r2SCAN gives orthorhombic AlCr(110) surface [Imma] (8.6 Å thick film) (remark: doubtful) a density of states within about 0.2 eV of the Fermi energy of 0.570 states/eV per atom, a spin polarization around the Fermi energy of 6.31 % and a max. atomic spin moment m<sub>s</sub> of 3.330 Bohr magnetons. HSE06 gives a (101) film of RhNb (t ≈ 11 Å, outermost Nb atoms replaced with Zr) a density of states within about 0.2 eV of the Fermi energy of 0.626 states/eV per atom. HSE06 predicts that tetragonal ZnZrSc<sub>4</sub>(110) surface [P4/mmm] (4.5 Å thick film) has a density of states within about 0.2 eV of the Fermi energy of 0.802 states/eV per atom. PBEsol predicts that rhombohedral Ta<sub>3</sub>C<sub>2</sub> [R-3c] has a density of states within about 0.2 eV of the Fermi energy of 0.472 states/eV per atom. LDA gives the (101) surface of Ta4NiP [P4/mcc] (7.6 Å film) a density of states within about 0.2 eV of the Fermi energy of 0.948 states/eV per atom. PBEsol predicts that rhombohedral In<sub>3</sub>Se<sub>2</sub>(10-11) surface [R-3m] (3.5 Å thick film) has a density of states within about 0.2 eV of the Fermi energy of 0.479 states/eV per atom. WC predicts that tetragonal Sn<sub>2</sub>RhZnSr(100) surface [P4/nmm] (9.1 Å thick film) has a density of states within about 0.2 eV of the Fermi energy of 0.559 states/eV per atom. HSE06 predicts that orthorhombic Co<sub>3</sub>Si(100) surface [Cmcm] (9.3 Å thick film) (remark: doubtful: the cells may be in different spin or electronic states, so their differences needn't come from the stated change) has a density of states within about 0.2 eV of the Fermi energy of 0.183 states/eV per atom, a spin polarization around the Fermi energy of 69.42 % and a max. atomic spin moment m<sub>s</sub> of 1.815 Bohr magnetons. r2SCAN predicts that tetragonal GaMg<sub>8</sub>(001) surface [I4/mmm] (8.8 Å thick film) (remark: doubtful) has a density of states within about 0.2 eV of the Fermi energy of 0.473 states/eV per atom. r2SCAN gives rhombohedral GaZn<sub>2</sub>Ag(11-20) surface [R3m] (8.7 Å thick film) (remark: doubtful) a density of states within about 0.2 eV of the Fermi energy of 0.291 states/eV per atom. PBEsol gives the (110) surface of NiCuZnAl [F-43m] (4.1 Å film) a density of states within about 0.2 eV of the Fermi energy of 0.602 states/eV per atom. HSE06 gives rhombohedral TaYN<sub>2</sub>(10-10) surface [R-3m] (4.6 Å thick film) a density of states within about 0.2 eV of the Fermi energy of 0.124 states/eV per atom. LDA predicts that a (001) film of ZrIr4Sn6 (about 10 Å thick (on the ordered crystal's own axes)) has a density of states within about 0.2 eV of the Fermi energy of 0.497 states/eV per atom. BEEF-vdW predicts that Hf2GaC [P63/mmc] has a density of states within about 0.2 eV of the Fermi energy of 0.299 states/eV per atom. LDA predicts that the (110) surface of NiSn6Bi [C2/m] (3.4 Å film) has a density of states within about 0.2 eV of the Fermi energy of 0.628 states/eV per atom. PBEsol predicts that rhombohedral Au<sub>6</sub>SrSi(10-10) surface [R-3m] (9.7 Å thick film) (remark: doubtful) has a density of states within about 0.2 eV of the Fermi energy of 0.334 states/eV per atom. r2SCAN predicts that simple cubic Po(001) surface (9.9 Å thick film) has a density of states within about 0.2 eV of the Fermi energy of 0.613 states/eV per atom. WC predicts that rhombohedral Sc<sub>2</sub>Y<sub>3</sub>(11-20) surface [R-3m] (3.4 Å thick film) has a density of states within about 0.2 eV of the Fermi energy of 2.849 states/eV per atom. PBEsol gives the (10-10) surface of Mo2PtC [P-3m1] (5.0 Å film) (remark: doubtful) a density of states within about 0.2 eV of the Fermi energy of 0.793 states/eV per atom. HISS gives the (110) surface of TaO [Pm-3m] (6.9 Å film) a density of states within about 0.2 eV of the Fermi energy of 0.291 states/eV per atom. r²SCAN+rVV10 predicts that tetragonal Al<sub>5</sub>Cu<sub>3</sub>NiCo(110) surface [P4mm] (6.2 Å thick film) (remark: doubtful) has a density of states within about 0.2 eV of the Fermi energy of 0.295 states/eV per atom and a spin polarization around the Fermi energy of -4.74 %. r2SCAN gives Ta4SnC2As [P-6m2] a density of states within about 0.2 eV of the Fermi energy of 0.364 states/eV per atom. HSE06 predicts that tetragonal Mg<sub>4</sub>Sr(110) surface [I4/m] (10.2 Å thick film) has a density of states within about 0.2 eV of the Fermi energy of 0.660 states/eV per atom. PBEsol gives monoclinic Al<sub>2</sub>GaTi<sub>3</sub> [C2/m] a density of states within about 0.2 eV of the Fermi energy of 0.857 states/eV per atom.